DFT results

[r2SCAN on r2SCAN+rVV10 geometries] clean W(110), Ru atom (bonded to 4 C, and to 4 W of the surface) of intact adsorbed (benzene)(1,3-cyclohexadiene)ruthenium, surface concentration Γ = 0.88 nm⁻² (remark: partly dissociated, with a bond stretched by over 18%): ground-state q_Bader(Ru) = -0.10 e, Bader charge of Ru with the core hole (hole charge included) = -0.36 e, Bader electrons gained by the adsorbate upon core-hole creation (overestimates the charge transfer) = 1.05
[r2SCAN] HfC (hafnium(IV) carbide) (Fm-3m, cubic), substitutional Ru on the Hf site (Ru_Hf): net Bader charge of ruthenium = 0.70 e, magnetic moment on the Ru atom = 0 μ_B, relaxation volume ΔV_rel = -5.5 Å^3, minimum Ru-C distance = 2.31 Å
[r2SCAN] an extra Ru atom in hydrogenated amorphous silicon carbonitride (SiCN:H) with 21% H, charge +2, mean over cells' lowest sites (remark: the glass is a bond-switching model; charge or spin leaves the guest in some cells; the guest binds to a flaw of the glass in some cells): QB(Ru) = 0.11 e
[r2SCAN on r2SCAN+rVV10 geometries] (2×2)-O/Ru(0001) (0.25 ML, hcp hollow), surface Ru atom (bonded to H and 9 Ru; 1.2 Å below the adsorbate-free surface's top heavy atom; one of 3 alike) beside intact adsorbed Hf(NEt2)4, surface concentration Γ = 0.57 nm⁻²: ground-state q_Bader(Ru) = 0.01 e, Bader charge of Ru with the core hole (hole charge included) = -0.28 e
[r2SCAN] Rh (Fm-3m), cleavage through a sheet of Ru on Rh sites in the (111) plane, 4.0 Ru per nm² or 1 per 4 primitive cells of the plane, neutral cell, cut between atomic planes 2.19 Å apart, with Ru on the relaxed surface after cleaving (remark: may be of another magnetic state; r2SCAN probably overstates the clean faces' magnetism): net Bader charge of ruthenium = 0.15 e, minimum Ru-Rh distance = 2.615 Å, vertical position of Ru with respect to the outermost host atom (positive outward) = -0.05 Å, magnetic moment on the Ru atom = 0.47 μ_B
[r2SCAN on r2SCAN+rVV10 geometries] amorphous Al2O3 with 7.2 OH per nm², Ru atom (in a molecule with no bond to the surface; bonded to 10 C) of intact adsorbed (2,4-dimethylpentadienyl)(ethylcyclopentadienyl)ruthenium, coverage 0.90 per nm² (remark: one small patch, and a learned potential made the glass; the surface is metastable, as it has a lower form): ground-state q_Bader(Ru) = 0.62 e, Bader charge of Ru with the core hole (hole charge included) = 0.35 e, Bader electrons gained by the adsorbate upon core-hole creation (overestimates the charge transfer) = 0.07
[r2SCAN] interstitial Ru in amorphous GeSe, in the 0 charge state, mean over the most stable site of each cell (remark: a learned potential made the glass): QB(Ru) = -0.06 e, M_tot = 0.0 μ_B
[r2SCAN] Ni2Si (dinickel silicide) (Pnma, orthorhombic), substitutional Ru on the Ni site (Ru_Ni), most stable of the symmetry-inequivalent sites: net Bader charge of ruthenium = -0.60 e, magnetic moment on the Ru atom = 0 μ_B, relaxation volume ΔV_rel = 4.2 Å^3, minimum Ru-Si distance = 2.37 Å, minimum Ru-Ni distance = 2.60 Å
[r2SCAN] Ni3Si (trinickel silicide) (Pm-3m, cubic), substitutional Ru on the Ni site (Ru_Ni): net Bader charge of ruthenium = -0.51 e, magnetic moment on the Ru atom = 0.1 μ_B, relaxation volume ΔV_rel = 5.0 Å^3, minimum Ru-Si distance = 2.47 Å, minimum Ru-Ni distance = 2.51 Å
[r2SCAN on r2SCAN+rVV10 geometries] GaAs(110) (clean surface), Ru atom (bonded to 4 O, and to As of the surface) of intact adsorbed RuO4, surface concentration Γ = 0.74 nm⁻² (remark: partly dissociated, with a bond stretched by over 18%; a bond of the surface opens; less sure, as electrons probably drifted into a level that the hole pulls down): Bader charge of Ru with the core hole (hole charge included) = 1.23 e, Bader electrons gained by the adsorbate upon core-hole creation (overestimates the charge transfer) = 0.92